DFT results

## MgSc3Pd2 (110) surface (#123), 7.1 Å thin film
hybrid DFT (HSE06) results
workfunction: 3.6 eV

## Nowotny–Juza lithium zinc arsenide, neutral As vacancy (VAs), 48-atom supercell
DFT (r2SCAN) results
remark: doubtful
calculated maximum gap around the Fermi energy: 1.218 eV
experiment: undoped LiZnAs (F-43m): band gap = 1.51 eV

## TiWCoPt (#47), Ta at the Ti position (TaTi), sublattice concentration 1/8
HSEsol results
density of states within about 0.4 eV of the Fermi energy: 0.583 states/eV per atom

## LaY5Sb6 (#12)
PET-MAD-S 1.6 (machine-learned potential) results
K0: 56 GPa